Computed values

Q: What does DFT-r2SCAN give for O8Sc2V3 in Cmc21?
A: The enthalpy of formation is -3.07 eV atom⁻¹.

Q: What does DFT-r2SCAN give for B2CoO6Sr2 in C2/m?
A: The enthalpy of formation is -2.68 eV atom⁻¹.